| Formula | System | Method | C z-coordinate relative to the top atoms of the clean slab (positive towards vacuum) [Å] | Nearest C–Co separation [Å] | Bader effective charge of C [e] | Shift in the total slab moment [Bohr magnetons] |
|---|---|---|---|---|---|---|
| subsurface interstitial C under the ferromagnetic Co(0001) surface | 2.1 C atoms/nm², most stable site 2.15 to 4.3 Å deep | rev-vdW-DF2 | -2.91 | 1.84 | -0.83 | -2.0 |